First-principles data

When Ir(acac)(CO)₂* → Ir(acac)(CO)* + CO* on Ir(111) (Al precoverage 11.2 nm⁻²) (1.61 nm² cell, acac: acetylacetonate) is calculated with rev-vdW-DF2 (remark: this method missed its lab check on clean surfaces' barriers; the surface itself rearranges; the search may have missed a lower arrangement of the layer; a lower path, on which other bonds change too, may exist; DFT didn't follow the whole path; it binds differently on the clean surface), the energy of the transition state less that on the clean surface, both relative to the gas is -0.65 eV.
We ran harmonic transition-state theory on RPBE//rev-vdW-DF2 on the reaction Al(CH₃)₂Cl* → Al(CH₃)Cl* + CH₃* on Al/Ni-terminated NiAl(110) precovered with 3.2 CH₂CHCH₂ per nm² (slab area 0.94 × 10⁻¹⁴ cm² per cell) (remark: the barrier may be too high, as the path starts above the reactants' lowest state; the saddle has no imaginary mode on a rigid slab; may be too fast, as any rise to the separated fragments isn't counted) and found that its log10 of the reaction probability per collision from the gas (300 °C, if the layer doesn't block it) is -17.9.
We ran DFT (r2SCAN) on an Oᵢ center in Ta₂C in P3̄m1, no. 164 (lowest-energy site, O coordinated by 4 Ta) and found that its shortest O-Ta distance is 1.93 Å and its distance of O from the nearest ideal Ta site is 1.78 Å.
When a free-standing (111) film of 6 cation layers cut from polar orthorhombic (Pca21) Hf0.5Zr0.5O2 (polar axis c, Hf and Zr in alternate planes, 1×2 cell, with 2 × (OH⁻ added on the positive face and H⁺ added on the negative face), doped with 2 Y for Hf and 1 O vacancy per 91 Å² cell, dopants in the outermost cation layer at the polarization's negative face) is calculated with r2SCAN+rVV10 (remark: not checked against measurements; includes a lasting rearrangement of the host), the mean effective coordination number of Y is 6.35, the mean bond length of Y is 2.319 Å, the mean Bader charge of Y is 2.26 e, the shortest distance from Y to Y is 3.95 Å, the shortest distance from Y to O vacancy is 4.19 Å and the mean change in the bond vectors far from the dopants is 0.00 Å.
When the CH₃CH₂I* → CH₂CH₂I* + H* step on the (0001) facet of Ru precovered with 2.9 TMM per nm² (1.02 nm² cell, tmm: trimethylenemethane) is calculated with harmonic transition-state theory on optB88-vdW//rev-vdW-DF2 (remark: the same calculation in rev-vdW-DF2 missed its lab check on clean surfaces' barriers; further bonds break past the saddle), the log10 of the forward rate constant in s⁻¹ (200 °C) is 1.2, the log10 of the forward rate constant in s⁻¹ (300 °C) is 3.0, the log10 of the forward rate constant in s⁻¹ (400 °C) is 4.3 and the log10 of the reaction probability per collision from the gas (300 °C, if the layer doesn't block it) is -9.5.
When the etch step (*Si)2(*SiF)SiF → the surface without it + SiF2(g) (SiF2 leaving, with its neighbour's F; doped with As; As in place of a subsurface Si, two bonds from the site) on dimerized Si(100)-(2×1) with one terminal Si-F bond per dimer atom (simulation box with 1.18 nm² in-plane area) is calculated with HSE06-D3(BJ)//r2SCAN+rVV10 (remark: not checked against measurements; a state is metallic, and so sensitive to the k-mesh; for the first to leave a perfect terrace; for very heavy doping, and the dopant's effect is uncertain by about 0.1 eV; its electronic state is in doubt), the reaction energy (to the adsorbed products, before desorption) is 3.94 eV.
We ran HSE06 on r2SCAN geometries on an O atom (bonded to 2 Ga and 1 Zn at 1.82 to 2.00 Å) in gallium zinc oxide (amorphous, 1 Ga per 2 Zn) (defect-free quenched configuration #3) (remark: such values missed their lab check; a learned potential made the glass) and found that its quadrupole coupling C_Q of ¹⁷O is 5.98 MHz.
We ran optB86b-vdW on r2SCAN geometries on Rh in solid solution in IrSi in Pnma, no. 62 (chemical potentials bounded by the elemental phases or spontaneous vacancy formation, competing compounds not considered) (remark: the same calculation in r2SCAN missed its lab check; this route is in doubt) and found that its equilibrium activation energy of diffusion by Ir vacancies, from its most stable site (Ir-rich) is 4.30 eV, its equilibrium activation energy of diffusion by Si vacancies, from its most stable site (Ir-rich) is 4.53 eV, its equilibrium activation energy of diffusion by Ir vacancies, from its most stable site (Si-rich) is 3.00 eV and its equilibrium activation energy of diffusion by Si vacancies, from its most stable site (Si-rich) is 8.41 eV.
When the Sr_Hf–N_O pair in monoclinic HfO₂ (q = +2, S = 1/2, 3-fold coordinated O site with a mean Hf–O distance of 2.08 Å, approximate C1 symmetry) is calculated with DD-PBE0 on HSE06 geometries, the net spin on all the Hf atoms is 0.02 electrons, the net spin on all the N atoms is 0.68 electrons, the net spin on all the O atoms is 0.30 electrons and the net spin on all the Sr atoms is 0.00 electrons.
When an In atom (bonded to 6 O; 3.48 Å from the defect) at interstitial H (charge -1; as a hydroxyl; nearest metals Ga at 2.5 Å, In at 2.6 Å, In at 2.7 Å, Ga at 2.8 Å and In at 3.5 Å) in indium gallium oxide (amorphous, 2 In per 1 Ga) is calculated with LAK on r2SCAN geometries (remark: such values missed their lab check, which had only other elements; a learned potential made the glass; it may ionize in a larger cell; metals trap two of the electrons, and in HSE06 such forms are almost never as stable as charge +1; the sign means little, as η is near 1), the quadrupole coupling C_Q of ¹¹⁵In is -157 MHz.
We ran hybrid DFT (HSE06) on the Al_Hf–Al_Hf pair in ordered Hf₀.₅Zr₀.₅O₂ in Pc, no. 7 (ferroelectric orthorhombic phase with alternating (001) planes of Hf and Zr, q = -1, S = 1/2, near-C1 symmetry) (remark: this charge is never the stable one) and found that its net spin on all the Al atoms is -0.01 electrons, its net spin on all the Hf atoms is 0.00 electrons, its net spin on all the O atoms is 1.02 electrons and its net spin on all the Zr atoms is -0.01 electrons.
When Cd-site vanadium in hexagonal CdSe is calculated with r2SCAN+rVV10 with HSE06 band edges (remark: this method missed its lab check), the highest stable charge is 1 e and the lowest stable charge is 0.00 e.